{"formula": "InSbSe4", "sg": "P2/m", "case": "sulfur on the selenium site (S_Se) (next to 2 In, 1 Sb and 1 Se), 1 out of 16", "xc": "rVV10", "density of states within about 0.4 eV of the Fermi energy [states/eV per atom]": 0.586}